{"formula": "gaseous PbH3⁺", "case": "singlet, cation of: lead trihydride", "xc": "ωB97X-D3(BJ)", "Pb-H distance (center to ligand) [Å]": 1.720, "H-Pb-H angle [degrees]": 120}
{"formula": "gaseous PbH", "case": "name: lead monohydride", "xc": "ωB97X-D3(BJ)", "Pb-H distance [Å]": 1.836}